Computed values

formula & symmetry & case & method & remark & me* [m_e] & observed \\
\hline
zinc-blende CdTe & F-43m & at 4.5 GPa & PBE & - & 0.07 & CdTe (F-43m) at ambient pressure: electron mass 0.1 m_e (298 K) \\
Ga2InN3 & P3m1 & - & TPSS & doubtful: the gap is so narrow that the bands may be inverted & 0.05 & - \\
GaBP2 & P3m1 & - & PBEsol+D3 & doubtful: the gap is so narrow that the bands may be inverted & 0.32 & - \\
Tl2NaRhF6 & Fm-3m & - & PBEsol & - & 0.84 & - \\
zinc-blende boron nitride & - & at 2 gigapascals & LDA & - & 0.38 & - \\
zinc-blende AlAs & F-43m & -3% uniaxial strain along [111] & PBE & - & 0.32 & unstrained AlAs (F-43m): electron mass 0.71 m_e (low temperature) \\
Pb2CdS3 & P-3m1 & - & LDA & - & 0.26 & - \\
KF & Fm-3m & - & PBE & - & 0.55 & - \\